Task: estimate the ωB97X-D3(BJ) result for the gas-phase protolysis Pt(CH3)2Cp(OH) + H2O → Pt(CH3)Cp(OH)2 + CH4.
Answer: Pt-O distance (new bond in the first product) 1.98 Å, Pt-O Mayer bond order (new bond in the first product) 0.86, Hirshfeld charge on the Pt in the first product 0.59 e, H-C distance (new bond in the second product) 1.10 Å and H-C Mayer bond order (new bond in the second product) 1.00